N_O in amorphous In-Ga-Zn-O (In:Ga:Zn = 2:1:2) (charge 0, with N bonded to Ga at 1.90 Å, In at 2.20 Å, In at 2.33 Å, In at 2.39 Å) was studied in r2SCAN meta-GGA (remark: a learned potential made the glass), where its Bader effective charge of that N equals -1.23 e.
Within r2SCAN meta-GGA, N_O in amorphous In-Ga-Zn-O (In:Ga:Zn = 4:2:3) (charge 0, with N bonded to Ga at 1.86 Å, Zn at 1.89 Å, In at 2.14 Å) (remark: a learned potential made the glass) is found to have a Bader effective charge of that N of -1.17 e.